[DFT-r2SCAN] Ho2CoIn8 (space group P4/mmm): net moment without 4f moments = 0.00 μB per formula unit